CH$_3$OH(ads) → CH$_2$OH(ads) + H(ads) on Mo(321) at a Br precoverage of 6.3 nm⁻², 1.11 nm² surface supercell
functional: harmonic transition-state theory on r2SCAN+rVV10//rev-vdW-DF2
remark: the same calculation in rev-vdW-DF2 missed its lab check on clean surfaces' barriers; the layer rearranges into a higher form than its reference, and a lower one may exist; any barrier to entering the layer is left out
log₁₀ of the reaction probability per gas-surface collision at 300 °C, without blocking by the layer: -5.3

the reaction Ir(acac)3* → Ir(acac)2* + acac* on Ir(111) precovered with 3.1 C2H5 per nm², 1.61 nm² cell, acac: acetylacetonate
functional: harmonic transition-state theory on r2SCAN+rVV10//rev-vdW-DF2
remark: the same calculation in rev-vdW-DF2 missed its lab check on clean surfaces' barriers; any barrier to entering the layer is left out; DFT didn't follow the whole path; may be too fast, as any rise to the separated fragments isn't counted
log₁₀ of the reaction probability per gas-surface collision at 300 °C, without blocking by the layer: -5.4

reaction AlH3(N(CH3)3)* → AlH2(N(CH3)3)* + H* on Rh(111) precovered with 2.5 Me-amd per nm², 1.57 nm² cell, Me-amd: N,N'-dimethylacetamidinate
functional: harmonic transition-state theory on optB88-vdW//rev-vdW-DF2
remark: the same calculation in rev-vdW-DF2 missed its lab check on clean surfaces' barriers; may be too fast, as any rise to the separated fragments isn't counted
log₁₀ of the reaction probability per gas-surface collision at 300 °C, without blocking by the layer: 0.0

reaction Ru(chd)(CO)3* → Ru(CO)3* + chd* on Ru(10-15) precovered with 11.8 H per nm², 1.69 nm² cell, chd: 1,3-cyclohexadiene
functional: harmonic transition-state theory on rev-vdW-DF2
remark: this method missed its lab check on clean surfaces' barriers; DFT didn't follow the whole path; may be too fast, as any rise to the separated fragments isn't counted
log₁₀ of the reaction probability per gas-surface collision at 300 °C, without blocking by the layer: 0.0